Calculated properties

Crystal, Space group, Case, Method, Remark, Volume [Å³ per atom]
monoclinic Sr2AgCuSe4, "C2/m, monoclinic", -, DFT (PBEsol), -, 26.2
orthorhombic GaAlN2, "Pmmn, orthorhombic", -2% biaxial strain in the (100) plane, PET-OMat-S+D3(BJ) (machine-learned potential), -, 8.6
triclinic Pt5Ge, "P-1, triclinic", -, r2SCAN meta-GGA, -, 15.4
rhombohedral VNbMoP3, "R3, rhombohedral", -, r2SCAN meta-GGA, -, 14.6
Mg2GeSe4, Fd-3m, at 1.5 GPa, PBEsol+U, -, 22.3
monoclinic SrCaY2Au4Zn4, "C2/m, monoclinic", +2.4% biaxial strain in the (001) plane, MACE-MPA-0 (machine-learned potential), -, 23.6
monoclinic Mg4ZnS2SeTe2, "Cm, monoclinic", -, PBEsol+D3(BJ), -, 25.9
orthorhombic LaPtSi, "Fdd2, orthorhombic", -, SCAN+rVV10, -, 21.7
rhombohedral Sc6TaO12, "R-3, rhombohedral", -, TM, -, 11.5
rhombohedral TaNb4, "R-3m, rhombohedral", -, MACE-MPA-0 (machine-learned potential), doubtful: it relaxed to a cell whose proportions differ from the given one's by over 8%, 18.3
Ta2W4Nb, R-3m, -, DFT (PBEsol), -, 16.4
tetragonal Al2Se2Te, "I4_1md, tetragonal", -3% uniaxial strain along [100], r2SCAN meta-GGA, -, 28.4
monoclinic GaHBr, "C2/m, monoclinic", -, PET-OMat-S (machine-learned potential), -, 31.1
kesterite Ag2ZnGeS4, -, -, r2SCAN meta-GGA, -, 21.5
monoclinic ZrSn2S5Se, "Cm, monoclinic", -, rVV10, -, 24.3
hexagonal Ti3ZnN, "P6_3/mmc, hexagonal", -, r2SCAN meta-GGA, -, 13.6